DFT results

Formula  Space group  Case  Functional  Remark  Result
orthorhombic Ge$_{6}$Y$_{5}$  Cmmm  -  HSE06 hybrid DFT  -  formation energy per atom -0.88 eV/atom
tetragonal NbSi$_{4}$TaZr$_{4}$  P4/m  -  HSE06 hybrid DFT  doubtful: it includes the strain energy of another functional's geometry  formation energy per atom -0.96 eV/atom
tetragonal BiCaMg  I4/mmm  -  DFT-LDA  doubtful: it includes the strain energy of another functional's geometry  formation energy per atom -0.70 eV/atom
monoclinic CNSc$_{4}$(010) slab  C2/m  slab thickness = 8.1 Å  HSE06 hybrid DFT  doubtful: it includes the strain energy of another functional's geometry  γ$_{surf}$ 2.01 J/m2
Mo4SSe5Te2  P1  neutral Mo vacancy (site 2 of 4), 24-atom cell, from the pure elements  HSE06 hybrid DFT  doubtful: it includes the strain energy of another functional's geometry  formation energy 4.39 eV
HfTiWGe6  P2  -  HSE06 hybrid DFT  -  DOS near E$_{F}$ (about ±0.4 eV) 0.246 states/eV per atom
tetragonal Ir$_{2}$LaTa$_{2}$  I4/mmm  gold replacing iridium, substitution level 1/10  GAM  -  DOS near E$_{F}$ (about ±0.4 eV) 0.794 states/eV per atom
L12 Fe$_{3}$Pt  Pm-3m  palladium replacing platinum, substitution level 1/8  r2SCAN+rVV10  -  DOS near E$_{F}$ (about ±0.4 eV) 0.844 states/eV per atom; spin polarization P close to the Fermi level -74.76 %; total spin moment m$_{s}$ of the cell 74.33 μB; max. atomic spin moment m$_{s}$ 3.080 μB